crystal & symmetry & case & method & remark & result \\
\hline
TaW2SnS8 & - & Cl substituting for S (next to 3 W) in a sheet, 1 in 32 & r²SCAN & - & substitution energy E_sub 0.2 eV \\
hexagonal ScNiAl(101̄0) surface & #189 & 5.9 Å thick layer & r²SCAN & - & density of states within about 0.2 eV of the Fermi energy 0.801 states/eV per atom \\
Pd3S8 & R-3 & P substituting for S (4-fold site), 1 in 24 & GGA-PBEsol & - & substitution energy E_sub -0.4 eV \\
tetragonal PtAu₄Ag₄(001) surface & #139 & 6.2 Å thick layer & HSEsol & doubtful: it includes the strain energy of another functional's geometry & E_surf 1.2 J/m^2 \\